compound  space group  case  functional  cell volume per atom [Å^3/atom]
tetragonal GeSb2Se2Te2  No. 119  -  DFT (PBE)  30.0
tetragonal hafnium zirconium carbide HfZrC2  No. 123  under uniaxial strain of -3.6% in the [001] direction  PET-MAD-S 1.6 (machine-learned potential)  12.5